At the optB88-vdW//r2SCAN+rVV10 level, the reaction HfCp(NMe2)3 → Hf(C5H5)(NMe2)2* + NMe2* (opening one of the surface's Si-N bonds; HfCp(NMe2)3 = (cyclopentadienyl)tris(dimethylamido)hafnium) on a-Si<sub>3</sub>N<sub>4</sub> with 4.3 F/nm² and 4.3 NH/nm² (1.16 nm² of surface per supercell) (remark: r2SCAN+rVV10 missed its lab check on barriers; a higher saddle may lie on the way; crowded by its periodic images; its edge-sharing tetrahedra may be unusually reactive; one patch of a glass that a learned potential made; the adsorbed molecule has a nearly broken bond; the saddle covers only part of the step; the slab has a lower form) shows an activation barrier relative to the adsorbed state of 0.22 eV.
According to optB88-vdW//rev-vdW-DF2, OH* → H* + O* on Rh(211) (remark: the same calculation in rev-vdW-DF2 missed its lab check) has an E<sub>a</sub> from the adsorbed reactant of 1.01 eV.
At the DFT-r2SCAN level, P<sub>Ga</sub> in zinc blende GaAs in F-43m, #216 (charge state +1, 1 unpaired electron) shows a distance of the phosphorus atom from its nominal lattice position of 0.01 angstrom.
According to LAK + Boltzmann transport with a constant mean free path, RhHg<sub>2</sub> in P4/mmm, #123 (r2SCAN-relaxed structure) (remark: the same calculation in r2SCAN missed its lab check) has an apparent carrier density 1/(e·abs(⟨R<sub>H</sub>⟩)) at 295 K of 3.83 ×10²² cm⁻³ and a μ<sub>Hall</sub>/ℓ (T = 295 K, MFP ℓ in nm) of 1.02 cm²/(V s).
According to HSE06 on r2SCAN geometries, an O atom (bonded to 2 Ga and 1 Zn; 2.97 Å from the defect) at an O vacancy (charge +2; the missing O was bonded to 2 Ga and 2 Zn; nearest metals Zn at 1.8 Å, Zn at 2.5 Å, Ga at 2.5 Å, Ga at 2.6 Å and Zn at 3.5 Å) in low-density a-InGaZnO<sub>4</sub> model with ρ = 5.24 g·cm⁻³ (remark: such values missed their lab check; a learned potential made the glass; includes a lasting rearrangement of the glass; the sign means little, as η is near 1) has a C_Q(¹⁷O) of 5.07 MHz.
At the HSE06 on r2SCAN+rVV10 geometries level, brookite TiO2 with 4 Sc for Ti and 2 O vacancies in 8 formula units (most stable arrangement identified, P1 cell fully relaxed at 0 GPa) (remark: not checked against measurements; the brookite cell is probably only metastable; the brookite cell is partly reconstructed; the brookite cell's phonons weren't tested) shows a computed E<sub>gap</sub> of 4.92 eV.
According to r2SCAN+rVV10, a Hf atom (bonded to 4 Cl, and to 2 O of the surface) of intact adsorbed HfCl4 on pristine am-Al<sub>2</sub>O<sub>3</sub> surface (surface coverage 0.90 nm⁻²) (remark: one small patch, and a learned potential made the glass; at best metastable, as a reacted form is lower) has a minimum bond distance r<sub>min</sub>(Hf–Cl) of 2.35 angstrom, a maximum Hf–Cl bond length of 2.58 angstrom, a d<sub>min</sub>(Hf_ads–O_surf) of 2.13 angstrom, a distance from Hf to the farthest surface O atom bonded to it of 2.14 angstrom and a Δz above the uppermost heavy atom of the adsorbate-free surface of 1.5 angstrom.
At the B3LYP-D4/C-PCM level, the transition state in the aqueous cleavage of the In-O bond of [In(OH)3-OSi(OH)3]⁻ (a cluster model of a silicate of In) by water (3 further explicit waters, in pure water, hydrolysis; at this point: In-O breaks) shows an internuclear distance of the scissile In–O bond to the leaving group of 3.097 angstrom and an imaginary-mode frequency ν<sub>i</sub> (magnitude) of 54 1/cm.
At the RPBE + a wind-force scattering model level, the jump of one solute W atom into a neighboring Ru vacancy in Ru in P63/mmc (2.7 Å jump with fractional vector 1, 1, 0) (remark: the same calculation in r2SCAN missed its lab check; its sign is often wrong in transition metals) shows an electron-wind parameter K = ρZ_wind for I ∥ jump vector, counted negative when the wind drives the atom along the electron flow of 152 micro-ohm cm.
According to optB88-vdW//r2SCAN+rVV10, the reaction Mo(CO)6 → Mo(CO)5* + CO* at a full inhibitor layer of trimethoxy(propyl)silane (bound by Si(nPr)(OMe)3 → SiC5H13O2* + CH2O* + ½ H2; 2.0 per nm²) on clean molybdenum (110) surface (1.54 nm² of surface per supercell) (remark: not checked against measurements; from a constrained structure, not a true saddle; other bonds change too; the inhibitors move aside, over an unknown barrier; the top may be a constrained point on the way into the layer) has a ΔE‡ relative to the separated reactants of 0.27 eV and an inhibitor-induced shift in transition-state energy (inhibited minus uninhibited surface, each at its best site) of 4.59 eV.
At the HSE06-D3(BJ)//r2SCAN+rVV10 with a CCSD(T) cluster correction level, the etch step (*Si)2(*SiH)SiF + H2O2(g) → (*Si)2SiF(OH) + *SiH(OH) (H2O2 breaking the Si-Si dimer bond) on Si(100)-(2×1) passivated with one H per dimer atom (two per dimer) (periodic surface cell, 1.18 nm² in area) (remark: not checked against measurements) shows an E<sub>ads</sub> before reaction (negative = bound) of -0.28 eV.
According to r2SCAN + T-matrix and Boltzmann transport, B<sub>As</sub> in ZB InAs (q = -2, n<sub>def</sub> = 1 × 10²⁰ cm⁻³, no scattering by free carriers) (remark: this method missed its lab check on dopants that give free carriers; the defect's scattering is probably a little low; the host's gap nearly or wholly closes in this functional) has a lattice thermal conductivity κ<sub>L</sub> at 200 K of 26.6 W m⁻¹ K⁻¹, a lattice thermal conductivity κ<sub>L</sub> at 400 K of 13.4 W m⁻¹ K⁻¹ and a lattice thermal conductivity κ<sub>L</sub> at 600 K of 8.59 W m⁻¹ K⁻¹.
At the PBE0-D3(BJ)//ωB97X-D3(BJ) level, non-resonant production of the Sr⁺/F⁻ ion pair by electron impact on gaseous SrF (remark: not checked against measurements) shows a thermochemical onset at 0 K of 7.93 eV.
At the r2SCAN+rVV10 level, the reaction H* + H* → H2(g) (recombinative desorption) at neighbouring atoms of two dimers in one row (Ge-H and Ge-H) on Ge(001)-(2×1)-H surface with the in-plane lattice strained +1.5% from its unstrained value (slab model with a 2.64 nm² lateral cell) (remark: this method missed its lab check on barriers) shows a reaction barrier of 1.69 eV and a reverse activation barrier measured from the adsorbed final state of 0.11 eV.
At the r2SCAN with HSE06 band edges level, Pt<sub>Si</sub> in α-quartz SiO<sub>2</sub> (remark: spin-orbit coupling matters here, and is left out; less sure for a partly filled d or f shell; an unsure finite-size correction; the host's gap may be too narrow) shows an ε(-2/-4) − E<sub>v</sub> of 7.15 eV and an E<sub>c</sub> − ε(-2/-4) of 0.65 eV.
At the DFT-PBEsol level, ZrO<sub>2</sub> in the monoclinic P21/c phase, Gd substituting on 3.12% of cation sites and F on 1.56% of anion sites (stress-free, Zr<sub>31</sub>GdO<sub>63</sub>F SQS supercell, one configuration) (remark: not checked against measurements) shows an average high-frequency dielectric constant ε<sub>∞</sub> of 5.24.
At the r2SCAN molecular dynamics level, one impact of a neutral 25 eV He atom on clean (100) surface of tungsten (incident at 90° to the surface plane, undeflected path 0.70 and 1.64 Å from W atoms at the top and 1.5 Å below it, respectively, target temperature 0 K, depth increasing inward from the highest host atom) (remark: one trajectory, not a mean) shows a slab kinetic energy at 77.2 fs of 0.45 eV.
At the r2SCAN+rVV10//rev-vdW-DF2 level, CHNH adsorbed on Al/Sc-terminated Al3Sc(111) (remark: the same calculation in rev-vdW-DF2 missed its lab check) shows a formation energy referenced to gas-phase CH<sub>4</sub>, NH<sub>3</sub> and H<sub>2</sub> of 1.03 eV.
According to r2SCAN+rVV10, a free-standing (100) film of 8 cation layers cut from tetragonal (P42/nmc) Hf0.5Zr0.5O2 (indexed on a 3.6 × 3.6 × 5.2 Å cell, Hf and Zr in alternate planes, 1×2 cell, bare) (remark: not checked against measurements; the film left that phase as it relaxed, and what it became depends on the search) has a layer-averaged cation Bader charge (cation layer 1 from the surface, mean of top and bottom) of 2.61 e, a layer-averaged cation Bader charge (cation layer 2 from the surface, mean of top and bottom) of 2.64 e, a layer-averaged cation Bader charge (cation layer 3 from the surface, mean of top and bottom) of 2.65 e and a layer-averaged cation Bader charge (cation layer 4 from the surface, mean of top and bottom) of 2.66 e.
At the PBE0-D3(BJ)//ωB97X-D3(BJ) level, gaseous CuCp(N2) (name: (cyclopentadienyl)(dinitrogen)copper) (remark: not checked against measurements; a structure keeps a stray imaginary mode) shows an adiabatic ionization energy of 7.58 eV.
According to r2SCAN-D4//ωB97X-D3(BJ), the gas-phase ion-pair formation e⁻ + InMe(OSiH3) → In(OSiH3)⁺ + CH3⁻ + e⁻ (remark: not checked against measurements) has a thermochemical onset at 0 K of 9.75 eV.
At the DFT-r2SCAN level, O<sub>N</sub> in Si<sub>2</sub>N<sub>2</sub>O in Cmc2<sub>1</sub>, #36 (charge -1, atom: Si with 1 O at 1.65 Å, 2 N at 1.75 to 1.80 Å and 1 Si at 2.49 Å, 1.6 Å from the defect) (remark: the vacancy's electrons may be shared out unevenly) shows a Si Bader charge q (ground state) of 2.02 e and a change in Si Bader charge relative to the perfect crystal of -1.11 e.
At the DFT-r2SCAN level, the C<sub>Si</sub>–O<sub>i</sub> center in 4H-SiC in P6<sub>3</sub>mc, #186 (4H polytype, charge 0, C1 symmetry, local vibrational mode: the 4th highest of 6, mostly of atoms other than the defect's O and C, in a phonon gap) (remark: its lab check passed, but had no case like this) shows a harmonic wavenumber of 689 1/cm and a harmonic frequency with ¹³C substituted for ¹²C at the defect C atom of 687 1/cm.
According to PBE0-D3(BJ)//ωB97X-D3(BJ), gaseous FeCpH(CO) (name: carbonyl(cyclopentadienyl)hydridoiron) (remark: not checked against measurements) has a VIE of 7.73 eV, an adiabatic IE with rearrangement upon ionization of 6.87 eV, an E(neutral) − E(anion) with both at the neutral equilibrium geometry of 0.76 eV, an EA (adiabatic) of 1.00 eV and a VDE of the anion of 1.09 eV.
At the rev-vdW-DF2 level, the Sn monovacancy in free-standing puckered SnS monolayer (remark: not checked against measurements) shows a formation energy in the 0 charge state from α-Sn of 1.78 eV, a neutral-state formation energy at the Sn-rich chemical potential limit of 1.78 eV and a neutral-state formation energy at the S-rich chemical potential limit of 0.95 eV.
At the LAK level, interstitial H in a stack of amorphous SiO2 between TaN(001) electrodes with 4.0 more O per nm² (8.2 Å from the electrode's outer plane at interface 1, in the amorphous SiO2, 8.0×10¹³ per cm²) (remark: one site in one model) shows a number of electrons donated to the metal gate by the defect, Bader partitioning of -0.63 and a Bader charge on H of -0.72 e.
At the DFT (LDA) level, the P21/c monoclinic phase of HfO<sub>2</sub> with In dopants on 3.12% of cation sites and Ta co-dopants on 3.12% (stress-free, Hf<sub>30</sub>InTaO<sub>64</sub> SQS supercell, one configuration) (remark: not checked against measurements) shows a short lattice constant of the pseudocubic cell of 5.047 angstrom, an intermediate pseudocubic lattice parameter of 5.141 angstrom and a longest pseudocubic lattice parameter of 5.214 angstrom.
At the PBE0-D3(BJ) level, the gas-phase reaction Al(CH3CH(CH3)O)Cl2 → AlHCl2 + CH3C(CH3)O shows a TS imaginary mode frequency (absolute value) of 366 1/cm, a breaking C-H bond distance at the TS of 1.954 angstrom, a breaking Al-O bond distance at the TS of 1.845 angstrom and an Al···H distance in the TS geometry (bond making) of 1.643 angstrom.
At the scalar-relativistic r2SCAN level, the Mg–Ni pair (neutral atoms, isolated) (lowest unrestricted SCF solution located) (remark: spin-contaminated, so the true ground state's may differ) shows a 2M_S at R = 1 Å of 0.00, a 2M_S at R = 1.1 Å of 0.00 and a 2M_S at R = 1.2 Å of 0.00.
According to PW6B95-D3(BJ)//ωB97X-D3(BJ), the pre-reactive complex for gas-phase ligand exchange between Co(CH<sub>2</sub>CHCH<sub>2</sub>)(CO)<sub>3</sub> and Zn(C<sub>2</sub>H<sub>5</sub>)<sub>2</sub> to form Co(C<sub>2</sub>H<sub>5</sub>)(CO)<sub>3</sub> and Zn(CH<sub>2</sub>CHCH<sub>2</sub>)(C<sub>2</sub>H<sub>5</sub>) (multiplicity: singlet) (remark: not checked against measurements) has a H<sub>rel</sub> (298 K, separated reactants as zero) of 20.7 kJ mol⁻¹.
At the r2SCAN+rVV10 level, a 5-layer stack of BN in Ab Bc Ca Ac Ca stacking (stacking notation starts at the bottom, capitals mark anions) (remark: not checked against measurements) shows an avg. ESP at layer 5 atoms minus avg. ESP at layer 4 atoms (bottom-up numbering) of -26.1 mV and a number of electrons transferred per unit area from layer 4 to layer 5 above it of 0.17 ×10¹² cm⁻².
At the RPBE//r2SCAN+rVV10 level, the removal of one surface atom as Cu(g) on copper (110) surface, bare before adsorption, with 1.4 × 10¹⁴ S atoms/cm² adsorbed (periodic surface cell, 0.72 nm² in area) (remark: not checked against measurements; an upper bound) shows a removal energy of the most easily removed site found, with surface species providing any ligands of 3.25 eV.